DFT results

- SrCaPdGa(0 1 0) (Amm2, #38), thickness t = 10.9 Å: DFT (r2SCAN) work function 2.97 eV
- Zr3GaC2 (P63/mmc, #194), neutral Zr(i), 36-site supercell: hybrid DFT (HSE06) electronic DOS in a window of about ±0.4 eV centered on the Fermi energy 0.186 states/eV per atom
- LaAgCu, film, in (110) orientation,, thickness ≈ 8 Å, indices referred to the ordered cell, Y substituted for the outermost La: hybrid DFT (HSE06) work function 2.68 eV
- CaLaGaS4 (P21/m, #11): hybrid DFT (HSE06) ΔE_f -1.75 eV per atom
- Sn4GeS4Se6 (Cm, #8), 2D sheet, number of layers: 2: DFT (LDA) E_vac − E_VBM 6.23 eV
- MgZr4N5 (I4/m, #87), H(N) (next to 2 Mg and 4 Zr), 1 out of 15: DFT (r2SCAN) a-axis length 7.198 Å, c-axis lattice parameter 4.556 Å, ⟨d⟩ from the doped site to its 6 NNs 2.388 Å, change in cell volume per atom 0.394 %
- Sr2ZrSnO6 (C2/m, #12): DFT (r2SCAN) a-axis length 9.970 Å, length of lattice vector b 5.773 Å, c-axis lattice parameter 5.799 Å
- K2SrZn2Se4 (C2/m, #12): hybrid DFT (HSE06) ΔE_f -1.33 eV per atom
- Gd2O3, (0001) film, about 12 Å thick, with Se for the outermost O: LAK largest atomic spin magnetic moment 6.731 Bohr magnetons
- Cs2ThCl6 (Fm-3m, #225), Rb(Cs), 1 out of 8: hybrid DFT (HSE06) calculated largest spacing between adjacent energy levels near the Fermi level 6.494 eV, calculated energy separation between the highest filled and lowest empty states 6.494 eV
- BaCaGa6SiGe (Amm2, #38): DFT-PBEsol mean atomic volume 21.2 A^3/atom
- 2H-silver aluminium oxide, Pb(Ag), 1 out of 8: rev-vdW-DF2 calculated largest spacing between adjacent energy levels near the Fermi level 0.533 eV, calculated energy separation between the highest filled and lowest empty states 0.000 eV [expt.: undoped AgAlO2 (orthorhombic β, Pna21): band gap = 2.95 eV]
- Ga5PAs3Sb(11-20) (R3m, #160), thickness t = 4.0 Å: WC EA 3.57 eV
- Ti5CuAl4(1 0 1) (P4/mmm, #123), thickness t = 11.1 Å: hybrid DFT (HSE06) electronic DOS in a window of about ±0.2 eV centered on the Fermi energy 0.544 states/eV per atom
- MoWRu6Ge8 (R3): SCAN (remark: doubtful: it includes the strain energy of another functional's geometry) ΔE_f -0.20 eV per atom
- 2H-barium nickel trioxide (P63/mmc, #194), Ge(O), 1 out of 18: DFT (r2SCAN) (remark: doubtful) energy of substitution 3.05 eV
- Mg3RuRh2Sn3 (P-62m, #189), neutral Sn(Mg), 27-site supercell: DFT (r2SCAN) mean outward displacement of first-shell atoms from the defect site 0.007 Å, maximum host-atom displacement 0.106 Å
- La2Fe2P2N (C2/m, #12): r²SCAN+rVV10 (remark: doubtful: it includes the strain energy of another functional's geometry) ΔE_f -1.05 eV per atom
- SrMo2Si2C (P4/mmm, #123): DFT (r2SCAN) a-axis length 4.212 Å, c-axis lattice parameter 5.594 Å
- rocksalt lead polonide, neutral Pb(Po), in the polonium-rich limit, using a cell of 32 atoms: TPSS (remark: doubtful: it includes the strain energy of another functional's geometry) energy of formation 2.21 eV
- Ca3InN3(0001) (P63/m, #176), thickness t = 12.5 Å: DFT-PBEsol calculated VBM–CBM gap 0.77 eV
- CsRbRuCl4Br2 (I-4m2, #119): DFT (r2SCAN) (remark: doubtful: the run may have ended in a false, metastable or unconverged electronic or spin state) calculated VBM–CBM gap 0.00 eV
- rocksalt zirconium(III) nitride (Fm-3m, #225), Li(Zr), Li doping level: 3.7%: mBEEF electronic DOS in a window of about ±0.4 eV centered on the Fermi energy 0.279 states/eV per atom
- Sc2PdAg(1 1 0) (P4/mmm, #123), thickness t = 11.7 Å: r²SCAN+D3(BJ)-ATM work function 3.54 eV